| formula | space group | system | theory | remark | result |
|---|---|---|---|---|---|
| wurtzite zinc oxide | #186 | point defect Mg<sub>Zn</sub>, charge 0 | r2SCAN | such values missed their lab check, which had only other elements | initial-state Zn 2p core-level binding-energy shift relative to the perfect crystal, averaged over 11 atoms 3.2 Å from the defect center 0.01 eV |
| IGZO (InGaZnO<sub>4</sub>) | #10 | point defect Ga<sub>i</sub>, Ga and Zn ordered in rows, charge +1, on the In site with 6 O at 2.15 to 2.21 Å | r2SCAN | such values missed their lab check, which had only other elements; metastable, as the same atoms form a lower defect | initial-state Zn 2p core-level shift ΔE<sub>B</sub> with respect to the perfect crystal for the atom at 5.7 Å from the defect centre 0.63 eV |